Simulation summary

| Crystal | Space group | Case | Functional | Remark | Result |
|---|---|---|---|---|---|
| TaTe2 | P63/mmc | sheet, 1 layer | rSCAN | doubtful: it includes the strain energy of another functional's geometry | formation energy per atom -0.38 eV per atom |
| ordered Na0.5Li0.5O2 | P2/m, no. 10 | - | PBEsol | - | calculated band-gap energy 0.00 eV |